First-principles data

- diamond cubic Si [Fd-3m], Cl in an interstitial position paired with a substitutional S atom, charge 0, spin 1/2, about Cs symmetry, nucleus: Si with 4 Si at 2.34 to 2.36 Å, 3.44 Å from the atom with the most spin, mean of 2 alike: DD-PBE0 on HSE06 geometries ∫(ρ↑ − ρ↓) dV over the atom's Voronoi cell 0.021 electrons